Simulation summary

a 4-atom Co cluster on α-cristobalite SiO2(101) with 4.9 single silanols per nm² | r2SCAN+rVV10 (remark: this method missed its lab check; reactions weren't searched for, so a lower one may exist) | energy of the configuration with broken surface bonds relative to the lowest-energy intact one -1.80 eV